First-principles data

PET-OMat-S (machine-learned potential) predicts that rhombohedral Hg3S2Se (R3m) has an isotropic shear modulus μ (Hill approximation) of 15.78 GPa, a VRH-averaged elastic modulus E of 42.40 GPa, an elastic stiffness coefficient c11 of 66.96 GPa, an elastic stiffness coefficient c12 of 36.37 GPa, an elastic stiffness coefficient c13 of 30.54 GPa and an elastic stiffness coefficient c33 of 77.33 GPa. r²SCAN predicts that monoclinic Nb6Cr (C2/m) has a volume of 17.1 Å^3/atom.